| crystal | space group | functional | root-mean-square Fermi speed ⟨v_F²⟩^(1/2) [10⁵ m/s] | plasma frequency for light polarized along a [eV] | ħω_p,b [eV] | ω_p,c [eV] |
|---|---|---|---|---|---|---|
| orthorhombic HfLu3N4 | Cmmm | r²SCAN | 10.17 | 5.32 | 5.10 | 5.42 |